First-principles data

We ran r²SCAN on intermetallic V6PtGa (space group Pm-3, cubic) and found that its density of states within about 0.4 eV of the Fermi level is 1.122 states/eV per atom.
When a Zn dopant on a Ni site (Zn_Ni) (site 3 of 4) in intermetallic Fe3Co2Ni7 (space group Pm, monoclinic) (1 in 14) is calculated with PBEsol, the lattice constant a is 4.950 Å, the lattice constant b is 3.486 Å, the lattice constant c is 7.800 Å, the mean distance from the doped site to its 12 nearest neighbours is 2.500 Å and the change in volume per atom is 0.875 %.
When the nickel tin antimonide Ni2SnSb (space group P-6m2, hexagonal) is calculated with r²SCAN, the formation energy is -0.26 eV/atom.
We ran HSEsol on the (11-20) surface of lithium yttrium arsenide Li3YAs2 (space group P-3m1, trigonal) (12.6 Å film) and found that its theoretical smallest direct gap is 1.703 eV.
When the hafnium zirconium titanium oxide Hf2ZrTiO2 (space group C2/m, monoclinic) is calculated with LAK, the density of states within about 0.4 eV of the Fermi level is 0.273 states/eV per atom.
We ran DD-RSH-CAM on CdZnGeO4 (space group Imma) and found that its theoretical widest gap near the Fermi level is 4.096 eV and its theoretical gap between filled and empty levels is 4.096 eV.
We ran rev-vdW-DF2 on intermetallic Rb3K2LiBi2 (space group R-3m, rhombohedral) and found that its elastic constant C44 is 2.33 GPa and its Poisson's ratio (Hill average) is 0.296.
When the (11-20) surface of nickel silver fluoride NiAgF2 (space group R-3m, rhombohedral) (4.4 Å film) is calculated with AM05, the net magnetic moment is 0.44 μB/atom.
We ran r²SCAN on the (100) surface of CSi7 (space group C2/m) (7.5 Å film) and found that its surface energy is -0.06 J/m2.
We ran PBEsol+DMFT on the scandium gallium chromium oxide ScGa2CrO6 (space group R3, rhombohedral) and found that its largest lasting moment of a d shell in the paramagnet is 2.939 μB and its largest instantaneous moment of a d shell is 3.069 μB.
We ran r²SCAN on a Sr2NiO3Cl(100) slab (space group P4/nmm, tetragonal) (5.7 Å film) and found that its theoretical band gap is 0.00 eV.
We ran vdW-DF-C09 on an intermetallic MgLa2Cu2(101) slab (space group P4/mbm, tetragonal) (7.0 Å film) and found that its density of states within about 0.2 eV of the Fermi level is 1.097 states/eV per atom.